First-principles data

r2SCAN+rVV10 gives the reaction SiCl2(g) + CH3* → CH2(SiHCl2)* (insertion in a surface bond) at a surface C atom on otherwise hydrogen-covered 4H-SiC(000$\bar{1}$) (H adsorbed on a neighbouring C atom, 0.98 nm² slab cell) a TS distance between the Si and C atoms that become bonded of 2.30 Å, a TS distance between the Si and H atoms that become bonded of 1.48 Å, a d(C–H) at the TS (bond cleaved) of 1.81 Å and a lower limit of the transition-state imaginary frequency of 1107 cm^-1.